Simulation summary

Task: estimate the RPBE on rescaled r2SCAN geometries result for a free-standing 2.37 nm thick (100) film of Mo (Im-3m, No. 229) (at 300 K, for charge transport in the [001] direction in a slab of 15 atomic planes) (remark: not checked against measurements).
Answer: ballistic conductance per width (Fermi level shifted by -0.2 eV) 23.8 G₀/nm, ballistic conductance per width (Fermi level shifted by -0.1 eV) 22.6 G₀/nm, ballistic conductance per width (Fermi level shifted by +0.1 eV) 25.7 G₀/nm and ballistic conductance per width (Fermi level shifted by +0.2 eV) 28.3 G₀/nm

Q: What does LAK on r2SCAN geometries give for an O atom (bonded to 2 Ga and 1 Zn; 2.68 Å from the defect) at an O vacancy holding two H (charge 0; as two H on metals; the missing O was bonded to 2 In, 1 Ga and 1 Zn; nearest metals In at 2.1 Å, Zn at 2.2 Å, Ga at 2.3 Å, In at 2.6 Å and Zn at 3.0 Å) in amorphous-phase InGaZnO4 (remark: such values missed their lab check; a learned potential made the glass)?
A: The quadrupole coupling C_Q of ¹⁷O is 5.31 MHz.

Q: What does rev-vdW-DF2 give for the MoSi2(110) surface step SiCl3F(a) → SiCl3(a) + F(a) (tetragonal phase, Mo/Si-terminated) (remark: this method missed its lab check; only an estimate, as no saddle converged)?
A: The activation barrier from the adsorbed reactant is 0.98 eV and the energy of the transition state relative to the gas-phase reactant is -0.81 eV.

Task: estimate the r2SCAN+rVV10+SOC result for O2 on Se's site in free-standing monolayer PdSe2 (pentagonal) (remark: such values missed their lab check).
Answer: transition level above valence band (0/-1) 1.78 eV, transition level below conduction band (0/-1) -0.18 eV and transition level relative to the vacuum level (0/-1) -3.82 eV

Q: What does HSE06 on r2SCAN geometries give for a Zn atom (with a share of the trapped electrons; neighbours O at 1.98, 1.99 and 2.06 Å; nearest metal Zn at 2.51 Å; 1.91 Å from the defect) at an O vacancy (charge 0; the missing O was bonded to 4 Zn; nearest metals Zn at 1.5 Å, Zn at 1.9 Å, Zn at 2.2 Å, Zn at 2.3 Å and Zn at 3.3 Å) in amorphous InZnO_x (In/Zn = 1/3) (remark: such values missed their lab check; a learned potential made the glass; includes a lasting rearrangement of the glass)?
A: The quadrupole coupling C_Q of ⁶⁷Zn is 18.2 MHz and the field-gradient asymmetry η is 0.36.

Q: What does r2SCAN+rVV10 give for one Ni atom on free-standing monolayer 1H-WSe2 with two neighbouring Se vacancies in the upper face (where it lands from below) (remark: this method missed its lab check)?
A: The height above the sheet's mid-plane is -2.59 Å.

Task: estimate the r2SCAN+rVV10 result for bis(cyclopentadienyl)dimethylhafnium adsorbed on a full inhibitor layer of butanal (bound by butanal → C4H8O*; 0.9 per nm²) on amorphous Si3N4 with 4.3 NH2 and 4.3 NH per nm² (1.16 nm² cell) (remark: not checked against measurements; one patch of a glass that a learned potential made; the slab has a lower form).
Answer: molecular adsorption energy (negative if bound) -0.89 eV

Task: estimate the r2SCAN+rVV10 result for the reaction Ru(tmm)(CO)3 → Ru(tmm)(CO)2* + CO* (Ru(tmm)(CO)3 = tricarbonyl(trimethylenemethane)ruthenium) at a full inhibitor layer of butylamine (bound by BuNH2 → C4H10N* + ½ H2; 5.6 per nm²) on clean (100) surface of TiN (lateral cell area: 1.78 nm²) (remark: not checked against measurements; from a constrained structure, not a true saddle; its electronic state is in doubt).
Answer: activation barrier (from the adsorbed state) 3.87 eV

Q: What does HSE06-D3(BJ)//r2SCAN+rVV10 give for the reaction C4H11O2Si* + H* → C4H10 + H2O2Si* at a full inhibitor layer of butyltrihydroxysilane (bound by Si(nBu)(OH)3 + H* → SiC4H11O2* + H2O; 2.8 per nm²) on amorphous SiO2 with 4.1 OH/nm² (lateral cell area: 1.45 nm²) (remark: r2SCAN+rVV10 missed its lab check on layers' densities and losses; a higher saddle may lie on the way; one patch of a glass that a learned potential made; the slab has a lower form)?
A: The activation barrier is 2.65 eV.

Task: estimate the a collision-limit estimate on PBE0-D3(BJ) result for the gas-phase reaction Rh(iPr-amd)(cod) → Rh(cod) + iPr-amd (cod: 1,5-cyclooctadiene, iPr-amd: N,N'-diisopropylacetamidinato) (remark: not checked against measurements).
Answer: log10 of an upper bound on the high-pressure rate constant in s⁻¹ (200 °C) -19.0, log10 of an upper bound on the high-pressure rate constant in s⁻¹ (300 °C) -11.9 and log10 of an upper bound on the high-pressure rate constant in s⁻¹ (400 °C) -6.9

Q: What does r2SCAN+rVV10//rev-vdW-DF2 give for solid Zr(C13H14)(OMe)(Me) (C13H14 has SMILES CC(C)(c1ccc[cH-]1)c1ccc[cH-]1) (molecular solid, P21/c, 4 f.u. per primitive cell) (remark: the same calculation in rev-vdW-DF2 missed its lab check on differences between like compounds)?
A: The static sublimation energy (no vibrations) is 115.6 kJ/mol and the sublimation enthalpy at 298 K (estimated as the static energy minus 2RT) is 110.6 kJ/mol.

Q: What does PBE0-D3(BJ)//ωB97X-D3(BJ) give for the gas-phase dissociative ionization e⁻ + CoCl2(tmeda) → CoCl2 + tmeda⁺ + 2 e⁻ (tmeda: tetramethylethylenediamine) (remark: not checked against measurements)?
A: The thermochemical threshold energy at 0 K is 9.04 eV.

Task: estimate the PBE0-D3(BJ) result for gaseous SeMe(nPr).
Answer: dipole moment 1.57 D, HOMO energy -5.98 eV, theoretical HOMO-LUMO gap 5.75 eV, zero-point energy 345.8 kJ/mol, standard entropy at 298 K 367 J/(mol K) and harmonic wavenumber of the strongest infrared band 3119 cm-1

Q: What does optB88-vdW//rev-vdW-DF2 give for the H-transfer step from adsorbed CH3CH2CH2 to the W(110) surface, CH3CH2CH2* → CH3CHCH2* + H* (remark: the same calculation in rev-vdW-DF2 missed its lab check)?
A: The activation barrier from the adsorbed reactant is 0.29 eV.

Q: What does ωB97M-V/C-PCM//B3LYP-D4 give for HF-mediated Ge–Te bond scission in the GeTe model cluster GeH2(OH)-TeGeH3 in water (associative pathway, 3 additional explicit waters, etchant concentration 1 mol/L) (remark: this method missed its lab check)?
A: The Gibbs energy barrier at 25 °C (largest rise from the reactants or any minimum reached first) is 75.0 kJ/mol and the log10 of the Eyring rate per bond in s⁻¹ (25 °C, 1 mol/L of etchant) is -0.3.

Q: What does PBEsol on r2SCAN geometries give for interstitial Si diffusion in Ta (Im-3m, No. 229) (remark: not checked against measurements; activation energies built on it missed their lab check)?
A: The migration barrier (in all three dimensions) is 0.42 eV.

Q: What does ωB97X-D3(BJ) give for gaseous B(CF3)2⁺ (singlet, rearranged, cation of: bis(trifluoromethyl)boron)?
A: The shortest B-C distance is 1.718 Å.

Q: What does r2SCAN+rVV10 give for the reaction Si-H* + HfCl4 → Si-Cl* + HfHCl3 (ligand's swap with surface hydrogen) on H-passivated Si(100)-(2×1), each dimer atom bonded to one H (1.18 nm² slab cell) (remark: not checked against measurements)?
A: The adsorption energy before reaction (negative if bound) is -0.45 eV, the reaction energy (from the separated reactants to the separated products) is 1.20 eV, the reaction energy (from the separated reactants to the adsorbed products, before desorption) is 0.51 eV and the desorption energy of the gaseous product is 0.69 eV.

Q: What does r2SCAN-D4//PBE0-D3(BJ) give for the gas-phase reaction Cr(C2H4)(CO)5 → Cr(C2H4)(CO)4 + CO (remark: this method missed its lab check)?
A: The bond dissociation enthalpy at 298 K is 153.4 kJ/mol.

Q: What does DFT-HSE06 give for Si4O5N2/Si(001) interface with a nearby nitrogen vacancy (3.4 Å deep in the a-Si4O5N2 layer measured from interface 1, bonded to 3 Si) (remark: one site in one model; the defect moves or rebonds away from this site)?
A: The net spin moment (charge state +1) is 0.00 μB and the shortest distance across the vacancy, Si-Si (charge state +1) is 2.56 Å.

Task: estimate the ωB97M-V//ωB97X-D3(BJ) result for gaseous RhFCl⁺ (triplet, cation of: chlorofluororhodium) (remark: the singlet is spin-contaminated, so the true gap is probably about twice this; a ground state's spin is unsure).
Answer: electronic energy of the singlet relative to the triplet 0.29 eV

Q: What does RPBE ΔSCF on r2SCAN+rVV10 geometries give for a surface Si atom (bonded to 3 Co and 2 Si, and to C of the adsorbate; level with the adsorbate-free surface's top heavy atom; one of 2 alike) beside intact adsorbed thiophene on adsorbate-free (111) surface of CoSi2 with Si/Co/Si as its top three atomic layers (adsorbed at an areal density of 0.91/nm²) (remark: its lab check passed, but had no case like this)?
A: The core-level Si 2p3/2 binding energy (from the Fermi level, calibrated to one measured line) is 99.33 eV and the core-level Si 2p3/2 binding-energy shift (relative to the substrate's own line) is -0.17 eV.

Q: What does rev-vdW-DF2 give for CH3NCH* → CH3N* + CH* on the Si-terminated TiSi(210) surface (b < c < a)?
A: The C-N distance in the transition state (breaking bond) is 1.86 Å, the magnitude of the transition state's imaginary frequency (rigid slab) is 508 cm-1, the net Bader charge on the adsorbate in the transition state is -1.84 e and the zero-point correction to the forward barrier is -0.09 eV.

Task: estimate the PBE0-D3(BJ) result for gaseous TaCl4.
Answer: dipole moment 0.00 D, HOMO energy -5.84 eV, theoretical HOMO-LUMO gap 2.72 eV, zero-point energy 12.6 kJ/mol, standard entropy at 298 K 382 J/(mol K) and harmonic wavenumber of the strongest infrared band 406 cm-1